Compound & System & Theory & Remark & Harmonic wavenumber [cm-1] \\
\hline
gallium nitride & Fe–Mg complex (Fe$_{\mathrm{Ga}}$–Mg$_{\mathrm{Ga}}$), charge 0, Cs symmetry, local vibrational mode: the highest of 3, mainly a stretch of N-Mg, in a phonon gap & PBEsol at r²SCAN's lattice & its lab check passed, but had no case like this & 454 \\
(101) face of α-cristobalite SiO$_{2}$ bearing 2.4 –OSi(CH3)3 and 2.4 –OH groups per square nanometer & band of the Si-O stretch of OH bonded to Si (mixed with the motion of the slab's own bonds; one mode per cell) at the reacting site before the step O-H* + SiMe3(NMe2) → O-SiMe3* + HNMe2, in-plane cell area of 1.6 nm² & rev-vdW-DF2 & such values missed their lab check in r2SCAN+rVV10; one of several forms of this termination & 928 \\